First-principles data

Calculations on TiRh₄Zn₂Ge (P4/mmm) (P4/mmm ordering, 67% unlike pairs) with HSE06 yield a computed band gap of 0.00 eV.
With vdW-DF, we obtain for thiourea (CH₄N₂S) (Pnma) (at a pressure of 2 GPa) a me* of 1.40 mₑ.
Calculations on CuAsN2 (I-42d) with r2SCAN yield a mean atomic volume of 11.1 A^3/atom.
With PBEsol+DMFT, we obtain for Zr3Ru3Si2Ge (P-6) a maximum PM-phase persistent d-shell moment of 0.115 μ_B, a maximum instantaneous local moment of a d shell of 1.483 μ_B and a ratio of the quasiparticle effective mass to the band mass of 1.087.
With PBEsol, we obtain for PuCo₂Si₂ (Fmmm) (under uniaxial strain of +2.25% in the [100] direction) a N(E) within ~0.4 eV of EF of 1.786 states/eV per atom, a maximum local spin moment of 4.642 μ_B, an energy difference ΔE with respect to the unstrained lattice of 5.776 meV/atom and an applied uniaxial stress (σ > 0 for tension) of 5.671 GPa.
With LDA, we obtain for Zn₂Fe₃Ge (R3̄m) (120° magnetic order) a net spin moment of 0.00 μB/atom.
With PBEsol, we obtain for Cd₃PbS₂Te₂ (R3m) a me* of 0.15 mₑ.
Calculations on MgAg₂GeSe₄ (I4̄2m) with HSE06 yield a ΔHf of -0.56 eV atom⁻¹.
Calculations on YBiO₄ (I4₁/amd) (under biaxial strain of -2.4% in the (001) plane) with r2SCAN yield a computed band gap of 1.33 eV.
Calculations on Au₃InSb₂ (Cmcm) (+2% strain along the [100] axis, no transverse cell relaxation) with r2SCAN yield an avg. NN distance rNN of 2.836 Å, a shortest In–X distance (X in the first shell) of 2.901 Å and a largest In–ligand distance in the first coordination shell of 2.902 Å.
Calculations on PbHg₂Te₃ (P3̄m1) (at a pressure of 1 GPa) with TM yield a mean atomic volume of 28.7 A^3/atom.
Calculations on C₁₄H₁₈Br₂I₂N₂ (P1̄) with r2SCAN yield a ΔHf of -0.17 eV atom⁻¹.
With N12, we obtain for Rb2K2ZnBi2 (R-3m) an elastic stiffness coefficient c13 of 3.37 GPa, an elastic stiffness coefficient c33 of 27.33 GPa, an elastic stiffness coefficient c44 of 2.60 GPa, an isotropic Poisson ratio (VRH) of 0.290, a longitudinal wave velocity of the polycrystalline aggregate of 2.113 km s⁻¹ and an aggregate shear-wave velocity VS of 1.148 km s⁻¹.
With r2SCAN, we obtain for MgZn₇O₈ (Cm) (under biaxial strain of +1.6% in the (100) plane) a cell length a of 10.42 Å, a length of lattice vector b of 6.593 Å, a length of lattice vector c of 7.514 Å, a ρ of 5.265 g/cm³, an avg. NN distance rNN of 1.979 Å and a shortest O–X distance (X in the first shell) of 1.965 Å.
With vdW-DF-cx, we obtain for FeCo₂Pd (P4/mmm) a computed band gap of 0.00 eV.
With rVV10, we obtain for C₁₆H₁₀ZnN₄O₂ (P1̄) (under uniaxial strain of +2.4% in the [100] direction) (remark: doubtful: the cell isn't fully relaxed) a me* of 4.63 mₑ.
Calculations on HfTiZr₂Ni₂Si₆ (Cm) with r2SCAN (remark: doubtful: it includes the strain energy of another functional's geometry) yield a ΔHf of -0.44 eV atom⁻¹.
With MACE-MPA-0 (machine-learned potential), we obtain for Ag₂ZnSnS₄ (Aem2) a mean atomic volume of 23.7 A^3/atom.
Calculations on Cu₂CdSiTe₄ (Aem2) with PET-MAD-S 1.6 (machine-learned potential) yield a ΔHf of -0.17 eV atom⁻¹.
Calculations on ScLuO₃ (R3̄c) (lattice parameters set to YLuO₃ values) with PBEsol yield a hole effective mass mh* harmonically averaged over directions of 0.795 mₑ.
Calculations on BaSeP₂O₈ (C2/m) ((001)-plane biaxial strain: -4.5%, cell clamped out of plane) with LAK yield a computed band gap of 3.44 eV.
Calculations on ScSn2TaO6 (Fm-3m) with PBEsol yield a computed band gap of 1.78 eV.
With PBEsol, we obtain for CaGa₂Te₄ (Cccm) a mean atomic volume of 30.2 A^3/atom.
Calculations on Be₂HgZn₂Se₅ (R3m) (under uniaxial strain of +0.75% in the [112̄0] direction) with HSE06 yield a computed band gap of 1.54 eV.